Within optB88-vdW, a (100) slab of orthorhombic Au2ZnAl2 (Pmmn) (10.7 Å film) (remark: doubtful: it includes the strain energy of another functional's geometry) is found to have a surface energy σ of 1.08 J/m^2.
The (100) surface of Al3PAs2 (C2) (17.8 Å film) was studied in r2SCAN+rVV10, where its surface energy σ equals 1.06 J/m^2.
Within PBEsol, a (100) slab of tetragonal Na2CdGeO4 (I-4) (12.8 Å film) is found to have a surface energy σ of 0.91 J/m^2.
Within PBEsol, the (101) surface of Hf2Ni (I4/mcm) (10.0 Å film) is found to have a surface energy σ of 2.09 J/m^2.
The (001) surface of TaRh (P4/nmm) (6.0 Å film) was studied in PBEsol, where its surface energy σ equals 3.35 J/m^2.
Within HSE06, a (100) slab of orthorhombic Ca2In3 (Fdd2) (5.4 Å film) (remark: doubtful: it includes the strain energy of another functional's geometry) is found to have a surface energy σ of 0.69 J/m^2.
A (10-10) slab of hexagonal Sr2RuGa3 (P63/mmc) (14.9 Å film) was studied in BEEF-vdW (remark: doubtful: it includes the strain energy of another functional's geometry), where its surface energy σ equals 0.68 J/m^2.
Within PET-OMAD-S (machine-learned potential), a (110) slab of tetragonal Mg4ZnSn3 (P4/mmm) (4.5 Å film) is found to have a surface energy σ of 0.59 J/m^2.
The (10-11) surface of Ir3Sn4 (R-3m) (7.1 Å film) was studied in optPBE-vdW (remark: doubtful: it includes the strain energy of another functional's geometry), where its surface energy σ equals 0.98 J/m^2.
Within r²SCAN, a (001) slab of monoclinic Ti2TaW2Mo4 (C2/m) (13.4 Å film) is found to have a surface energy σ of 2.69 J/m^2.
The (100) surface of Rh3GeBi2 (Cmc21) (17.4 Å film) was studied in rev-vdW-DF2 (remark: doubtful: it includes the strain energy of another functional's geometry), where its surface energy σ equals 0.82 J/m^2.
The (100) surface of W2B3 (Imm2) (7.6 Å film) was studied in r²SCAN, where its surface energy σ equals 3.55 J/m^2.
Within HISS, the (100) surface of CaMnFeSi2 (I-4m2) (3.8 Å film) (remark: doubtful: it includes the strain energy of another functional's geometry) is found to have a surface energy σ of 1.17 J/m^2.
Within HSE06, a (100) slab of orthorhombic PtTe5 (Cmmm) (8.2 Å film) (remark: doubtful: it includes the strain energy of another functional's geometry) is found to have a surface energy σ of 0.59 J/m^2.
Within r²SCAN, a (100) slab of tetragonal In2AlN3 (I-4m2) (5.1 Å film) is found to have a surface energy σ of 1.83 J/m^2.
A (110) slab of tetragonal ordered Hf0.5Zr0.5Si (P4/mmm) (10.6 Å film) was studied in r²SCAN, where its surface energy σ equals 1.08 J/m^2.